[r2SCAN] a-In–Ga–Zn–O with cation ratio In:Ga:Zn = 2:3:1, Ga atom (bonded to 5 O; 2.83 Å from the defect) at interstitial H (charge +1; as a hydroxyl; nearest metals Ga at 2.4 Å, In at 2.5 Å, Ga at 2.5 Å, Ga at 2.8 Å and Ga at 3.0 Å) (remark: such values missed their lab check; a learned potential made the glass; includes a lasting rearrangement of the glass): NQCC C_Q for Ga-71 = -6.7 MHz, EFG asymmetry parameter η = 0.41
[r2SCAN] amorphous GaZnO_x (Ga/Zn = 5/1), Ga atom (bonded to 4 O; 3.69 Å from the defect) at interstitial H (charge +1; as a hydroxyl; nearest metals Ga at 2.3 Å, Ga at 2.3 Å, Ga at 2.5 Å, Ga at 3.3 Å and Ga at 3.3 Å) (remark: such values missed their lab check; a learned potential made the glass): NQCC C_Q for Ga-71 = 15.2 MHz, EFG asymmetry parameter η = 0.54